## uncovered (110) face of molybdenum, surface Mo atom (bonded to 10 Mo, and to C of the adsorbate; 0.1 Å above the adsorbate-free surface's top heavy atom; one of 2 alike) beside intact adsorbed SiMe3(NHSiMe3), coverage 0.89 per nm²
RPBE ΔSCF on r2SCAN+rVV10 geometries results
remark: its lab check passed, but had no case like this
BE(Mo 3d5/2) relative to the Fermi edge with single-line experimental calibration: 227.71 eV
Mo 3d5/2 binding energy shift relative to the substrate peak: -0.19 eV